DFT results

Within r2SCAN with HSE06 band edges, CrSi deposited on Si(110), with Ag segregated at the interface (remark: this method failed its lab check) is found to have an electron barrier of 0.55 eV and a hole barrier of 0.57 eV.
Within r2SCAN+rVV10 with HSE06 band edges, TmTl(110) deposited on RbCaF$_{3}$(110) (remark: this method failed a lab check: a barrier's change between two metals on one substrate; 4f levels left out) is found to have an electron barrier of 1.25 eV and a hole barrier of 7.47 eV.
YH2 on α-Ga2O3(11-20) was studied in r2SCAN with HSE06 band edges (remark: this method failed its lab check), where its electron barrier equals 0.01 eV and its hole barrier equals 4.61 eV.
Ag$_{3}$Sn deposited on diamond(001) was studied in r2SCAN with HSE06 band edges (remark: this method failed its lab check), where its electron barrier equals 4.30 eV and its hole barrier equals 1.00 eV.
Within r2SCAN with HSE06 band edges, AuCu deposited on GaN(000$\bar{1}$) (remark: this method failed its lab check) is found to have an electron barrier of 2.54 eV and a hole barrier of 0.61 eV.
Within r2SCAN with HSE06 band edges, TiSi on 6H-SiC(000-1) (remark: this method failed its lab check) is found to have an electron barrier of 1.02 eV and a hole barrier of 1.89 eV.
Within r2SCAN+rVV10 with HSE06 band edges, Ta$_{2}$C(10$\bar{1}$0) deposited on La$_{2}$O$_{2}$S(01$\bar{1}$1) (remark: this method failed a lab check: a barrier's change between two metals on one substrate) is found to have an electron barrier of 0.67 eV and a hole barrier of 3.41 eV.
Within r2SCAN+rVV10 with HSE06 band edges, I41/amd YSi2(001) on P-43m Cu3VSe4(100) (remark: this method failed a lab check: a barrier's change between two metals on one substrate) is found to have an electron barrier of 0.74 eV and a hole barrier of 0.96 eV.
Within r2SCAN with HSE06 band edges, WB$_{2}$ deposited on GaP(001) (remark: this method failed its lab check) is found to have an electron barrier of 1.06 eV and a hole barrier of 1.18 eV.
TiGa$_{3}$ deposited on diamond(110) was studied in r2SCAN with HSE06 band edges (remark: this method failed its lab check), where its electron barrier equals 4.32 eV and its hole barrier equals 0.98 eV.
Er deposited on InP(110) was studied in r2SCAN with HSE06 band edges (remark: this method failed a lab check: a barrier's change between two contacts on one III–V crystal; this method failed a lab check: a barrier's change between two nitrides or other such compounds on Si or Ge; 4f levels left out), where its electron barrier equals 0.09 eV and its hole barrier equals 1.25 eV.
monolayer WS2 on NiTe2 was studied in r2SCAN+rVV10 with HSE06 band edges (remark: this method failed a lab check: a barrier's change between two contacts, against spectra), where its electron barrier equals 0.842 eV and its hole barrier equals 1.224 eV.
Within r2SCAN with HSE06 band edges, MoIr deposited on CdTe(110) (remark: this method failed its lab check) is found to have an electron barrier of -0.09 eV and a hole barrier of 1.34 eV.
Within r2SCAN+rVV10 with HSE06 band edges, a film of Pb(111) on La$_{2}$SiO$_{5}$(100) is found to have an electron barrier of 2.83 eV.
Within r2SCAN+rVV10 with HSE06 band edges, Rh(100) deposited on Sr$_{2}$Nb$_{2}$O$_{7}$(010) (remark: this method failed a lab check: a barrier's change between two metals on one substrate) is found to have an electron barrier of 0.12 eV and a hole barrier of 3.94 eV.
Within r2SCAN+rVV10 with HSE06 band edges, NbIr$_{3}$(111) deposited on ZnF$_{2}$(101) (remark: this method failed a lab check: a barrier's change between two metals on one substrate) is found to have an electron barrier of 2.32 eV and a hole barrier of 3.84 eV.
Within r2SCAN with HSE06 band edges, RhTe$_{2}$ deposited on 4H-SiC(000$\bar{1}$) (remark: this method failed its lab check) is found to have an electron barrier of 1.57 eV and a hole barrier of 1.56 eV.
Within r2SCAN with HSE06 band edges, CuSe$_{2}$ deposited on β-Ga$_{2}$O$_{3}$(100) (remark: this method failed its lab check) is found to have an electron barrier of 1.24 eV and a hole barrier of 2.95 eV.
Zr$_{3}$Au deposited on Ge(110) was studied in r2SCAN with HSE06 band edges (remark: this method failed its lab check), where its electron barrier equals 0.53 eV and its hole barrier equals 0.12 eV.
Within r2SCAN with HSE06 band edges, IrSn2 on Si(001) (remark: this method failed its lab check) is found to have an electron barrier of 0.73 eV and a hole barrier of 0.39 eV.
Within r2SCAN with HSE06 band edges, ScCu deposited on Si(110) (remark: this method failed its lab check) is found to have an electron barrier of 0.30 eV and a hole barrier of 0.82 eV.
ScGe(001) deposited on Ca$_{2}$Al$_{2}$O$_{5}$(110) was studied in r2SCAN+rVV10 with HSE06 band edges (remark: this method failed a lab check: a barrier's change between two metals on one substrate), where its electron barrier equals 1.98 eV and its hole barrier equals 3.31 eV.
Pm-3m BaMoO3(100) on F-43m InAs(100) was studied in r2SCAN+rVV10 with HSE06 band edges (remark: this method failed a lab check: a barrier's change between two metals on one substrate), where its electron barrier equals -0.29 eV and its hole barrier equals 0.58 eV.
Within r2SCAN+rVV10 with HSE06 band edges, C2/m TiO(20-1) on P63/mmc InGaO3(10-10) (remark: this method failed a lab check: a barrier's change between two metals on one substrate) is found to have an electron barrier of -0.21 eV and a hole barrier of 3.51 eV.